DFT results

DFT-PBEsol gives Ni4Ag in R-3m a transverse speed of sound in a polycrystal of 2.815 km/s and an elastic Debye temperature of 413.2 K.
DFT-HSE06 predicts that half-Heusler NbRhSn has a calculated band gap of 1.33 eV.
DFT-r2SCAN gives CuGe₂Sb₃ in No. 8 a lattice constant a of 7.422 Å, a lattice constant b of 12.82 Å, a lattice constant c of 4.289 Å, a density of 5.726 g/cm³, a mean distance to the nearest neighbour of 2.561 Å and a mean distance from Sb to its 4 nearest neighbours of 2.626 Å.
DFT-PBEsol predicts that Sc₂InYN₄ in No. 10 has a calculated smallest direct gap of 0.706 eV.
DFT-HSE06 gives SrIr₂In₂ in No. 139 a volume of 22.4 Å³/atom.
SevenNet-l3i5 (machine-learned potential) gives Ba₂GeO₄ in No. 40 (remark: without LO-TO splitting) a top optical phonon of 686 cm-1.
PET-MAD-S 1.6 (machine-learned potential) gives ScSb₂S₄Br in No. 12 a lowest optical phonon at the zone centre (negative if imaginary) of 33.89 cm⁻¹.
DFT-r2SCAN predicts that Pb₂SnSTe₂ in No. 156 (+0.8% biaxial strain in the (0001) plane) has a lowest optical phonon at the zone centre (negative if imaginary) of -28.69 cm⁻¹.
DFT-PBEsol gives Sc2O in P4/nmm (remark: without LO-TO splitting) a top optical phonon of 427 cm-1.
DFT-r2SCAN gives In₂GaAs₃ in No. 119 a volume of 26.5 Å³/atom.
DFT-r2SCAN predicts that MgTiZn₆ in No. 123 has a lattice constant a of 3.966 Å, a lattice constant c of 7.695 Å, a density of 6.373 g/cm³ and a mean distance to the nearest neighbour of 2.746 Å.
DFT (LDA) predicts that chalcopyrite BeSiAs2 in I-42d has an energy of formation of -0.21 eV/atom.